First-principles data

Compound; Space group; System; Functional; Surface energy per unit area [J m-2]
CsK₂CdF₅; Immm; (100)-oriented surface, 8.7 Å thin film; DFT-HSE06; 0.27